First-principles data

| crystal | space group | functional | remark | result |
|---|---|---|---|---|
| SnMgPbSe$_{3}$ | Imm2 | HSE06 | doubtful | reciprocal of the direction-averaged inverse hole effective mass 0.293 m_0 |
| SnPb$_{2}$Cl$_{6}$ | R$\bar{3}$m | r2SCAN+rVV10 | - | reciprocal of the direction-averaged inverse hole effective mass 1.826 m_0 |
| AuYSrS$_{3}$ | Cmcm | vdW-DF-cx | - | reciprocal of the direction-averaged inverse hole effective mass 0.520 m_0 |
| SnGe4Se2Te3 | Cm | BLYP | doubtful: the gap is so narrow that the bands may be inverted | reciprocal of the direction-averaged inverse hole effective mass 0.105 m_0 |
| Ca4B2O6BrCl | P3m1 | r2SCAN+D3(BJ)-ATM | - | reciprocal of the direction-averaged inverse hole effective mass 1.351 m_0 |
| Ti2SnGeO8 | Cmmm | PBEsol | - | reciprocal of the direction-averaged inverse hole effective mass 1.662 m_0; polycrystalline shear modulus in the Voigt-Reuss-Hill approximation 108.8 GPa; Hill-averaged Young's modulus 279.3 GPa; Hill-averaged Poisson ratio 0.283; polycrystalline longitudinal sound velocity 8.145 km s⁻¹ |
| KCs$_{3}$H$_{4}$O$_{4}$ | P1 | r2SCAN+D3(BJ) | doubtful | reciprocal of the direction-averaged inverse hole effective mass 2.250 m_0 |
| Pb$_{2}$SrBr$_{5}$Cl | Cm | PBEsol+D3(BJ) | doubtful | reciprocal of the direction-averaged inverse hole effective mass 2.694 m_0 |
| AgCuCdGeS4 | I-4 | r2SCAN | - | reciprocal of the direction-averaged inverse hole effective mass 0.372 m_0 |
| AlGa$_{2}$P$_{2}$N | I$\bar{4}$m2 | r2SCAN | - | reciprocal of the direction-averaged inverse hole effective mass 0.302 m_0 |
| BiRh$_{2}$Ti$_{2}$As | P$\bar{4}$m2 | MGGAC | - | reciprocal of the direction-averaged inverse hole effective mass 0.579 m_0 |
| AuNaLi$_{2}$O | P4/mmm | r2SCAN | - | reciprocal of the direction-averaged inverse hole effective mass 0.414 m_0 |